| Compound | Functional | E_coh (AFQMC) [eV atom⁻¹] | Fraction of the cohesive energy due to electron correlation [%] |
|---|---|---|---|
| stannite-type copper magnesium tin sulfide | AFQMC on cohesion (with the RPA's size correction) | 3.81 | 44 |